First-principles data

Task: estimate the PBEsol result for Cd4S3Se (space group Pm, monoclinic).
Answer: average distance from the Cd site to its 4 nearest neighbors 2.555 Å

Q: What does PBE give for ZnCdSn2O6 (space group Cm, monoclinic)?
A: The average distance from the Cd site to its 4 nearest neighbors is 2.231 Å.

Q: What does PBEsol give for CdV2O6 (space group C2/m)?
A: The average distance from the Cd site to its 4 nearest neighbors is 2.265 Å.